Calculated properties

DFT (LDA) run on ZrRuCl₆ (space group P31m, #157) finished: mean electron effective mass = 1.64 m_e